Ta₂V₃N₅ (tantalum vanadium nitride) [P6̄m2] was studied in DFT-PBEsol, where its density equals 10.40 g/cm³, its mean distance to the nearest neighbour equals 2.099 Å, its lattice constant a equals 2.815 Å, its lattice constant c equals 13.61 Å and its mean distance from the Ta site to its 6 nearest neighbours equals 2.184 Å. Within DFT-PBEsol, the La-Mn-Ti-Pb compound LaMnTiPb₂ [I4̄m2] (remark: not the ground state; doubtful) is found to have a density of 9.090 g/cm³, a mean distance to the nearest neighbour of 2.884 Å, a lattice constant a of 4.325 Å, a lattice constant c of 12.82 Å and a mean distance from the Pb site to its 5 nearest neighbours of 2.803 Å.